compound, symmetry, system, method, remark, result
Si9Ge3N16, P1, "neutral V_N (site 8 of 16), 28-atom cell", revTPSS, -, total spin moment ms of the cell 1 μB; largest local spin magnetic moment μ_spin 0.168 μB
Cd5BeS3Se3, P3m1, "P_S (site 1 of 3), 1 in 12", DFT-LDA, doubtful, total spin moment ms of the cell 0.427 μB; largest local spin magnetic moment μ_spin 0.067 μB
CeCuZnP2, P3m1, "Hf_Ce, 16.7% Hf", DFT (PBE), "doubtful: the moment doesn't fit the electron count, so bands are partly filled on this k-mesh", total spin moment ms of the cell 4.877 μB; largest local spin magnetic moment μ_spin 0.863 μB
wurtzite GaP, P63mc, "Ge substituting for P, 1 in 18", DFT (PBE), doubtful, total spin moment ms of the cell 0.215 μB; largest local spin magnetic moment μ_spin 0.031 μB
TiO2, P3121, "P substituting for O, 1 in 18", r2SCAN meta-GGA, -, total spin moment ms of the cell 1 μB; largest local spin magnetic moment μ_spin 0.408 μB
CO2, P3121, "Al_C, 1 in 18", DFT-LDA, doubtful, total spin moment ms of the cell 0.000 μB; largest local spin magnetic moment μ_spin 0.000 μB
tetragonal GeO2, -, "N_O, 1 in 16", DFT (PBEsol), -, total spin moment ms of the cell 1 μB; largest local spin magnetic moment μ_spin 0.593 μB
Al4SiO8, C2/m, "N_O (next to 4 Al), 6.25% N", LAK, -, total spin moment ms of the cell 1 μB; largest local spin magnetic moment μ_spin 0.534 μB
HfTiGe2Te8, Cm, "neutral Ge vacancy (next to 3 Te and 1 Ti), 36-atom cell", DFT-LDA, -, total spin moment ms of the cell 0.056 μB; largest local spin magnetic moment μ_spin 0.010 μB
Ge3SiO8, R-3, "Al_Ge, 1 in 6", DFT (PBEsol), "doubtful: the moment doesn't fit the electron count, so bands are partly filled on this k-mesh", total spin moment ms of the cell 0.656 μB; largest local spin magnetic moment μ_spin 0.046 μB
Mo2Se3Te, P3m1, "neutral Se vacancy (site 3 of 3), 24-atom cell", vdW-DF-cx, -, total spin moment ms of the cell 0.000 μB; largest local spin magnetic moment μ_spin 0.000 μB
MnSe, R-3m, "Al substituting for Mn, 1 in 14", PBE+U, "doubtful: the moment doesn't fit the electron count, so bands are partly filled on this k-mesh", total spin moment ms of the cell 4.446 μB; largest local spin magnetic moment μ_spin 4.540 μB
zinc blende AlN, -, "Se_N, 1 in 16", r2SCAN meta-GGA, doubtful, total spin moment ms of the cell 0.343 μB; largest local spin magnetic moment μ_spin 0.007 μB
Li2InFeO4, F222, "Co_Fe, 1 in 4", DFT (PBE), doubtful, total spin moment ms of the cell 3 μB
Mg2GaAl3O8, R-3m, "neutral V_Al, 28-atom cell", r²SCAN+D3(BJ), -, total spin moment ms of the cell 3 μB; largest local spin magnetic moment μ_spin 0.486 μB
SnSi3, P-3m1, "P substituting for Si (next to 4 Si), 1 in 24", DFT (PBEsol), doubtful, total spin moment ms of the cell 0.243 μB; largest local spin magnetic moment μ_spin 0.015 μB
CdO, F-43m, "neutral V_Cd, 32-atom cell", DFT (PBE), -, total spin moment ms of the cell 1.997 μB; largest local spin magnetic moment μ_spin 0.251 μB
K2AgAs, Cmcm, "Sn_As, 25% Sn", TPSS, -, total spin moment ms of the cell 1 μB; largest local spin magnetic moment μ_spin 0.341 μB
Ge3Si3N8, R3, "In_Ge, 1 in 6", PW91, "doubtful: the moment doesn't fit the electron count, so bands are partly filled on this k-mesh", total spin moment ms of the cell 0.543 μB; largest local spin magnetic moment μ_spin 0.116 μB
Mg3Zn4S6Se, P1, "neutral Zn vacancy (site 1 of 4), 28-atom cell", HSE06 hybrid DFT, doubtful, total spin moment ms of the cell 1.999 μB
HfZrO4, P21, "N substituting for O (site 2 of 4), 6.25% N", PW91, -, total spin moment ms of the cell 1 μB; largest local spin magnetic moment μ_spin 0.657 μB
beta-Si3N4, P63/m, "neutral Si vacancy, 28-atom cell", DFT (PBE), -, total spin moment ms of the cell 3.986 μB; largest local spin magnetic moment μ_spin 0.621 μB
ZrHf3O8, P2/m, "F substituting for O (site 3 of 4), 1 in 16", r2SCAN meta-GGA, -, total spin moment ms of the cell 1 μB; largest local spin magnetic moment μ_spin 0.190 μB
tetragonal PbTiO3, P4mm, "Bi substituting for Ti, 1 in 6", DFT-LDA, -, total spin moment ms of the cell 0.998 μB; largest local spin magnetic moment μ_spin 0.208 μB